[transition-state theory with Eckart tunneling on r2SCAN-D4//ωB97X-D3(BJ)] gas-phase reaction Ru(C2H5)Cp(CO)2 + cyclo[NHSiH2NHSiH2] → Ru(cyclo[NSiH2NHSiH2])Cp(CO)2 + C2H6, second reactant: a molecular model of a silazane ring of two Si; surface modeled: silicon nitride (remark: not checked against measurements; a structure keeps a stray imaginary mode): log10 of the bimolecular rate constant in cm³/(molecule·s) at 100 °C (high-pressure limit) = -41.6, log10 of the bimolecular rate constant in cm³/(molecule·s) at 200 °C (high-pressure limit) = -36.1, log10 of the bimolecular rate constant in cm³/(molecule·s) at 300 °C (high-pressure limit) = -32.5, log10 of the bimolecular rate constant in cm³/(molecule·s) at 400 °C (high-pressure limit) = -29.9
[transition-state theory with Eckart tunneling on CCSD(T)//ωB97X-D3(BJ)] gas-phase conversion of MoOCl4 to MoOCl3I via protonolysis by HI with release of HCl (remark: the same calculation in ωB97M-V missed its lab check on rates; its basis overbinds saddles with such heavy atoms, so the barrier is probably too low): log10 of the bimolecular rate constant in cm³/(molecule·s) at 100 °C (high-pressure limit) = -19.8, log10 of the bimolecular rate constant in cm³/(molecule·s) at 200 °C (high-pressure limit) = -18.4, log10 of the bimolecular rate constant in cm³/(molecule·s) at 300 °C (high-pressure limit) = -17.4, log10 of the bimolecular rate constant in cm³/(molecule·s) at 400 °C (high-pressure limit) = -16.7
[transition-state theory with Eckart tunneling on ωB97M-V//ωB97X-D3(BJ)] gas-phase reaction HfCp2Cl2 + SiF(OH)(OSiH3)2 → Hf(OSiF(OSiH3)2)CpCl2 + CpH, second reactant: a molecular model of a silanol beside a fluoride; surface modeled: silica (remark: not checked against measurements): log10 of the bimolecular rate constant in cm³/(molecule·s) at 100 °C (high-pressure limit) = -23.6, log10 of the bimolecular rate constant in cm³/(molecule·s) at 200 °C (high-pressure limit) = -22.5, log10 of the bimolecular rate constant in cm³/(molecule·s) at 300 °C (high-pressure limit) = -21.6, log10 of the bimolecular rate constant in cm³/(molecule·s) at 400 °C (high-pressure limit) = -21.0
[transition-state theory with Eckart tunneling on PBE0-D3(BJ)//ωB97X-D3(BJ)] the gas-phase reaction Mo(CO)5 + SiH3NHSiH3 → MoH(N(SiH3)2)(CO)5, second reactant: a molecular model of an imide bridge; surface modeled: silicon nitride (remark: not checked against measurements): log10 of the bimolecular rate constant in cm³/(molecule·s) at 100 °C (high-pressure limit) = -27.5, log10 of the bimolecular rate constant in cm³/(molecule·s) at 200 °C (high-pressure limit) = -25.0, log10 of the bimolecular rate constant in cm³/(molecule·s) at 300 °C (high-pressure limit) = -23.3, log10 of the bimolecular rate constant in cm³/(molecule·s) at 400 °C (high-pressure limit) = -22.0
[transition-state theory with Eckart tunneling on PBE0-D3(BJ)//ωB97X-D3(BJ)] gas-phase conversion of SiHCl3 to SiHCl2OCH3 via protonolysis by CH3OH with release of HCl (remark: the same calculation in ωB97M-V missed its lab check on rates): log10 of the bimolecular rate constant in cm³/(molecule·s) at 100 °C (high-pressure limit) = -21.0, log10 of the bimolecular rate constant in cm³/(molecule·s) at 200 °C (high-pressure limit) = -19.6, log10 of the bimolecular rate constant in cm³/(molecule·s) at 300 °C (high-pressure limit) = -18.7, log10 of the bimolecular rate constant in cm³/(molecule·s) at 400 °C (high-pressure limit) = -18.0
[transition-state theory with Eckart tunneling on PBE0-D3(BJ)//ωB97X-D3(BJ)] gas-phase ligand exchange Mo(N(CH3)2)4 + BH3 → MoH(N(CH3)2)3 + BH2N(CH3)2 (remark: not checked against measurements; in ωB97M-V at 300 °C it's limited by collisions, so only an upper bound; needs a change of spin, so may be far slower; overstated, as the saddle lies below the reactants): decadic logarithm of the infinite-pressure rate coefficient in cm³ s⁻¹ molecule⁻¹ for the singlet route at 100 °C = -9.2, decadic logarithm of the infinite-pressure rate coefficient in cm³ s⁻¹ molecule⁻¹ for the singlet route at 200 °C = -9.2, decadic logarithm of the infinite-pressure rate coefficient in cm³ s⁻¹ molecule⁻¹ for the singlet route at 300 °C = -9.1, decadic logarithm of the infinite-pressure rate coefficient in cm³ s⁻¹ molecule⁻¹ for the singlet route at 400 °C = -9.1
[transition-state theory with Eckart tunneling on ωB97M-V//ωB97X-D3(BJ)] the gas-phase oxidative addition Pt(CH3)2 + CH3OH → PtH(CH3O)(CH3)2 (remark: this method missed its lab check on rates; may be far slower at low pressure): log10 of the bimolecular rate constant in cm³/(molecule·s) at 100 °C (high-pressure limit) = -24.4, log10 of the bimolecular rate constant in cm³/(molecule·s) at 200 °C (high-pressure limit) = -22.2, log10 of the bimolecular rate constant in cm³/(molecule·s) at 300 °C (high-pressure limit) = -20.8, log10 of the bimolecular rate constant in cm³/(molecule·s) at 400 °C (high-pressure limit) = -19.7
[transition-state theory with Eckart tunneling on PW6B95-D3(BJ)//ωB97X-D3(BJ)] gas-phase reaction Hf(CH3)2Cp2 + cyclo[NHSiH2NHSiH2] → Hf(cyclo[NSiH2NHSiH2])(CH3)2Cp + CpH, second reactant: a molecular model of a silazane ring of two Si; surface modeled: silicon nitride (remark: not checked against measurements; a structure keeps a stray imaginary mode): log10 of the bimolecular rate constant in cm³/(molecule·s) at 100 °C (high-pressure limit) = -32.6, log10 of the bimolecular rate constant in cm³/(molecule·s) at 200 °C (high-pressure limit) = -29.1, log10 of the bimolecular rate constant in cm³/(molecule·s) at 300 °C (high-pressure limit) = -26.7, log10 of the bimolecular rate constant in cm³/(molecule·s) at 400 °C (high-pressure limit) = -25.0
[transition-state theory with Eckart tunneling on PBE0-D3(BJ)//ωB97X-D3(BJ)] SiH2I2 + AlCl3 → SiHClI2 + AlHCl2 (gas-phase ligand exchange) (remark: not checked against measurements): log10 of the bimolecular rate constant in cm³/(molecule·s) at 100 °C (high-pressure limit) = -22.6, log10 of the bimolecular rate constant in cm³/(molecule·s) at 200 °C (high-pressure limit) = -21.1, log10 of the bimolecular rate constant in cm³/(molecule·s) at 300 °C (high-pressure limit) = -20.1, log10 of the bimolecular rate constant in cm³/(molecule·s) at 400 °C (high-pressure limit) = -19.4
[transition-state theory with Eckart tunneling on ωB97M-V//ωB97X-D3(BJ)] gas-phase reaction Hf(CH3O)3Cp + SiH3OH → Hf(OSiH3)(CH3O)2Cp + CH3OH, second reactant: a molecular model of a lone silanol, in its smallest model; surface modeled: silica (remark: not checked against measurements; overstated, as the saddle lies below the reactants): log10 of the bimolecular rate constant in cm³/(molecule·s) at 100 °C (high-pressure limit) = -12.6, log10 of the bimolecular rate constant in cm³/(molecule·s) at 200 °C (high-pressure limit) = -13.3, log10 of the bimolecular rate constant in cm³/(molecule·s) at 300 °C (high-pressure limit) = -13.7, log10 of the bimolecular rate constant in cm³/(molecule·s) at 400 °C (high-pressure limit) = -14.0
[transition-state theory with Eckart tunneling on r2SCAN-D4//ωB97X-D3(BJ)] the gas-phase silylation AlH(CH3)2 + SiH4 → Al(SiH3)(CH3)2 + H2 (remark: not checked against measurements): log10 of the bimolecular rate constant in cm³/(molecule·s) at 100 °C (high-pressure limit) = -23.7, log10 of the bimolecular rate constant in cm³/(molecule·s) at 200 °C (high-pressure limit) = -21.5, log10 of the bimolecular rate constant in cm³/(molecule·s) at 300 °C (high-pressure limit) = -19.9, log10 of the bimolecular rate constant in cm³/(molecule·s) at 400 °C (high-pressure limit) = -18.8
[transition-state theory with Eckart tunneling on PW6B95-D3(BJ)//ωB97X-D3(BJ)] oxidative addition IrCl(CO)2(g) + SiH2Cl2(g) → Ir(SiH2Cl)Cl2(CO)2(g) (remark: the same calculation in ωB97M-V missed its lab check on rates; overstated, as the saddle lies below the reactants; may be far slower at low pressure): log10 of the bimolecular rate constant in cm³/(molecule·s) at 100 °C (high-pressure limit) = -11.1, log10 of the bimolecular rate constant in cm³/(molecule·s) at 200 °C (high-pressure limit) = -12.1, log10 of the bimolecular rate constant in cm³/(molecule·s) at 300 °C (high-pressure limit) = -12.7, log10 of the bimolecular rate constant in cm³/(molecule·s) at 400 °C (high-pressure limit) = -13.1
[transition-state theory with Eckart tunneling on PBE0-D3(BJ)//ωB97X-D3(BJ)] GeCl4 + SiH3N(CH3)2 → GeCl3N(CH3)2 + SiH3Cl (gas-phase ligand exchange) (remark: not checked against measurements; part of the path wasn't followed, so the barrier may be higher): log10 of the bimolecular rate constant in cm³/(molecule·s) at 100 °C (high-pressure limit) = -23.4, log10 of the bimolecular rate constant in cm³/(molecule·s) at 200 °C (high-pressure limit) = -21.8, log10 of the bimolecular rate constant in cm³/(molecule·s) at 300 °C (high-pressure limit) = -20.8, log10 of the bimolecular rate constant in cm³/(molecule·s) at 400 °C (high-pressure limit) = -20.0
[transition-state theory with Eckart tunneling on ωB97M-V//ωB97X-D3(BJ)] gas-phase ligand exchange MoH2Cp2 + AlH3 → MoH3Cp + AlH2Cp (remark: not checked against measurements; in ωB97M-V at 300 °C it's limited by the products' separation, so only an upper bound; needs a change of spin, so may be far slower): log10(k∞/cm³ molecule⁻¹ s⁻¹) at 100 °C on the triplet surface = -37.9, log10(k∞/cm³ molecule⁻¹ s⁻¹) at 200 °C on the triplet surface = -30.9, log10(k∞/cm³ molecule⁻¹ s⁻¹) at 300 °C on the triplet surface = -26.3, log10(k∞/cm³ molecule⁻¹ s⁻¹) at 400 °C on the triplet surface = -23.0
[transition-state theory with Eckart tunneling on r2SCAN-D4//ωB97X-D3(BJ)] gas-phase protolysis Ir(MeCp)(chd) + HCl → Ir(chd)Cl + MeCpH, MeCpH: 1-methylcyclopentadiene, chd: 1,3-cyclohexadiene (remark: the same calculation in ωB97M-V missed its lab check on rates): log10 of the bimolecular rate constant in cm³/(molecule·s) at 100 °C (high-pressure limit) = -27.0, log10 of the bimolecular rate constant in cm³/(molecule·s) at 200 °C (high-pressure limit) = -24.1, log10 of the bimolecular rate constant in cm³/(molecule·s) at 300 °C (high-pressure limit) = -22.3, log10 of the bimolecular rate constant in cm³/(molecule·s) at 400 °C (high-pressure limit) = -20.9
[transition-state theory with Eckart tunneling on PBE0-D3(BJ)//ωB97X-D3(BJ)] gas-phase oxidative addition Rh(C2H4)Cp + CH4 → RhH(C2H4)(CH3)Cp (remark: the same calculation in ωB97M-V missed its lab check on rates; may be far slower at low pressure): log10 of the bimolecular rate constant in cm³/(molecule·s) at 100 °C (high-pressure limit) = -13.0, log10 of the bimolecular rate constant in cm³/(molecule·s) at 200 °C (high-pressure limit) = -13.0, log10 of the bimolecular rate constant in cm³/(molecule·s) at 300 °C (high-pressure limit) = -12.9, log10 of the bimolecular rate constant in cm³/(molecule·s) at 400 °C (high-pressure limit) = -12.9